Calculated properties

When A15 V3Pt (+0.75% uniaxial strain along [110]) is calculated with MEAM (force field) (remark: without LO-TO splitting), the highest zone-center phonon frequency is 268 cm⁻¹.